Calculated properties

Q: What does r2SCAN+rVV10 with HSE06 band edges give for the point defect S_Ge in PdGeS3 in C2/m (remark: further charges may be stable)?
A: The emission width at 300 K (electron capture at charge +1) is 0.25 eV.

Q: What does r2SCAN+U give for a substitutionally disordered alloy of LuNixFe1−xO3 (x = 0.75) in Pnma?
A: The volume is 10.5 Å³/atom.

Q: What does r2SCAN+rVV10 give for ZrNbSe4 in P2/m?
A: The layer strain when freed is 0.0 %, the layer spacing in the crystal is 6.21 Å and the shortest contact between layers is 3.60 Å.

Q: What does HSE06 give for C on Si's site next to Mg on Si's site in 4H-SiC in P63mc (remark: shallow levels aren't counted)?
A: The highest stable charge is 1 e and the lowest stable charge is -2 e.